Calculated properties

| Crystal | Symmetry | Case | Method | Remark | Result |
|---|---|---|---|---|---|
| fluorinated wz-ZnO(10-10), 11.9 F nm⁻² | - | ligand transfer F* + B(OCH3)3 → OCH3* + BF(OCH3)2, which hands OCH3 to a top Zn atom (originally bonded to 4 F and 1 O), 1.34 nm² surface cell | HSE06-D3(BJ)//r2SCAN+rVV10 | not checked against measurements; the surface is metastable, as it has a lower form | adsorption energy before reaction (negative if bound) -1.27 eV; reaction energy (from the separated reactants to the separated products) -0.21 eV; reaction energy (from the separated reactants to the adsorbed products, before desorption) -0.41 eV; desorption energy of the gaseous product 0.20 eV |
| an O vacancy in amorphous In-Zn oxide (In:Zn = 1:2) | - | 156-atom sample no. 5 | r2SCAN + transition-state theory | a learned potential made the glass; not checked against measurements; corrected for the glass's own relaxation | log10 of the defect's diffusivity in cm²/s (charge +2, at 100 °C) -17.4; log10 of the defect's diffusivity in cm²/s (charge +2, at 200 °C) -13.8; log10 of the defect's diffusivity in cm²/s (charge +2, at 300 °C) -11.4; log10 of the defect's diffusivity in cm²/s (charge +2, at 400 °C) -9.9 |
| reaction Rh(C2H4)2(Cp)* → Rh(C2H4)(Cp)* + C2H4* on Rh(100) | - | - | harmonic transition-state theory on rev-vdW-DF2 | this method missed its lab check on barriers; an earlier saddle may be higher | log10 of the reaction probability per collision from the gas (300 °C) 0.0 |
| gaseous EtCp | - | name: ethylcyclopentadienyl radical | binary-encounter-Bethe (BEB) theory on G0W0 levels//ωB97X-D3(BJ) | not checked against measurements | electron energy at the peak of the ionization cross section 71 eV |
| the reaction Pt(PF3)* → Pt* + PF3* on Si-terminated PtSi(011) (axes b < a < c) precovered with 10.1 Si per nm² | - | 1.58 nm² cell | r2SCAN+rVV10//rev-vdW-DF2 | this method puts whole depositions too far uphill; the surface itself rearranges | reaction energy (each species adsorbed separately) 0.94 eV |
| 2H-MoTe2 (P63/mmc) with a substitutional Nb_Mo density of 5.4×10²⁰ cm⁻³ (4.17% of the Mo sublattice) | - | layered bulk crystal, periodic neutral dopants, pristine r2SCAN+rVV10 cell, no SOC | LAK on r2SCAN+rVV10 geometries | the same calculation in HSE06 missed its lab check | calculated change in the band gap (undoped host with as many holes in jellium) -0.001 eV |
| amorphous In-Ga oxide (In:Ga = 1:1) | - | O atom (bonded to 2 In and 1 Ga; 3.15 Å from the defect) at an O vacancy holding one H (charge -1; as H on metal; the missing O was bonded to 3 In and 1 Ga; nearest metals Ga at 1.5 Å, In at 2.4 Å, In at 2.4 Å, In at 2.5 Å and Ga at 3.6 Å) | HSE06 on r2SCAN geometries | such values missed their lab check; a learned potential made the glass; it may ionize in a larger cell; metals trap two of the electrons, and in HSE06 such forms are almost never as stable as charge +1 | quadrupole coupling C_Q of ¹⁷O 6.05 MHz |
| reaction Mo((CH3)3CN)2(N(CH3)2)2* → Mo((CH3)3CN)2(N(CH3)2)* + N(CH3)2* on Si-terminated Mo3Si(110) | - | - | rev-vdW-DF2 | this method puts whole depositions too far uphill | reaction energy (each species adsorbed separately) -0.65 eV |
| β-Si3N4(0001) with 6.0 NH2 and 6.0 NH per nm² | - | etch step (*N)2(*NH)SiF + HF(g) + H2O(g) → (*N)2SiF2···*NH2 + H2O(g) (HF adding across the Si-N back bond (to *NH), with H2O as the proton's relay; biaxially strained by -2%), 1.44 nm² cell | r2SCAN+rVV10 | other bonds change too | length of the new Si-F bond in the product 1.70 Å; length of the new N-H bond in the product 1.04 Å |
| tetragonal GeO2 | - | vanadium-on-Ge substitution | hybrid DFT (HSE06) | - | distance from the V atom to its nearest neighbour, O (charge +1) 1.83 Å; displacement of the V atom from the lattice site (charge +1) 0.00 Å; distance from the V atom to its nearest neighbour, O (charge 0) 1.90 Å; displacement of the V atom from the lattice site (charge 0) 0.00 Å; distance from the V atom to its nearest neighbour, O (charge -1) 1.96 Å; displacement of the V atom from the lattice site (charge -1) 0.00 Å |
| reaction Al(C2H5)(acac)* → Al(acac)* + C2H5* on Al-terminated Ni2Al3(10-11) | - | acac: acetylacetonate | harmonic transition-state theory on rev-vdW-DF2 | this method missed its lab check on barriers; the saddle has no imaginary mode on a rigid slab | log10 of the forward rate constant in s⁻¹ (200 °C) 3.6; log10 of the forward rate constant in s⁻¹ (300 °C) 5.0; log10 of the forward rate constant in s⁻¹ (400 °C) 5.9; log10 of the backward rate constant in s⁻¹ (300 °C, per site at unit coverages) 7.0 |
| hexagonal BN | - | Mg_B-N_B, at the measured lattice, charge +1, atom: Mg with 4 N at 1.88 to 2.16 Å, part of the defect | DFT (r2SCAN) | - | Bader charge of Mg (ground state) 1.62 e |
| N2H4(ads) on Ru(0001) at a preadsorbed DMBD coverage of 1.3 nm⁻² | - | 1.59 nm² cell, dmbd: 2,3-dimethylbutadiene | r2SCAN+rVV10//rev-vdW-DF2 | the same calculation in rev-vdW-DF2 missed its lab check on clean surfaces; the clean surface's cell may differ in width | change in adsorption energy from the clean surface (positive if weaker) 0.29 eV |
| TiAlN2 | I41/amd | B migration by the interstitial mechanism, on the way B takes a site of N and pushes that atom out, at the highest saddle for diffusion within the (001) plane, B next to 1 N | DFT (r2SCAN) | - | vibrational energy ħω of B in the fixed host (lower of two modes across the path) 60 meV; vibrational energy ħω of B in the fixed host (higher of two modes across the path) 150 meV |
| AlN | - | Ge_Al-Zn_Al, charge +1, spin 1/2, about C1 symmetry, nucleus: N with 3 Al at 1.90 Å and 1 Zn at 2.22 Å, with the most spin | hybrid DFT (HSE06) | - | principal ¹⁴N hyperfine value (smallest in size) -11.6 MHz; principal ¹⁴N hyperfine value (middle in size) -11.6 MHz; principal ¹⁴N hyperfine value (largest in size) 76.3 MHz; core-polarization part of the isotropic ¹⁴N hyperfine coupling -29.2 MHz |
| GaN(10-10) (one OH per top Ga, one H per top N) after HCl adsorption of 4.1 nm⁻² | - | removal of one surface atom as GaCl3(g), 0.99 nm² surface cell | rev-vdW-DF2//r2SCAN+rVV10 | not checked against measurements; a rebuilt layer, which a real surface needn't reach; an upper bound | removal energy (at the easiest site found, with any ligands taken from the surface) 2.10 eV |